1. a-SiO2 (4.1 OH/nm²), reaction BuCCH → C6H9* + H* (by C-H scission, opening one of the surface's Si-O bonds; BuCCH = 1-hexyne), 1.45 nm² supercell, gas pressure 10 Pa: transition-state theory on optB88-vdW//r²SCAN+rVV10 (remark: r2SCAN+rVV10 missed its lab check on sticking probabilities; a higher saddle may lie on the way; one patch of a glass that a learned potential made; the slab has a lower form; with estimated vibrations) log10 of the forward rate constant from the adsorbed state (s⁻¹) at 250 °C -8.3
2. silicon, Tc_{i} defect, charge -1, spin 1, about Td symmetry, nucleus: Si with 4 Si at 2.36 Å, 6.08 Å from the atom with the most spin, mean of 24 alike: PBEsol on HSE06 geometries (remark: sensitive to the k-mesh; the isotropic part lacks core polarization) Si-29 contact hyperfine constant -5.49 MHz, b(²⁹Si) (A∥ = a + 2b) -0.34 MHz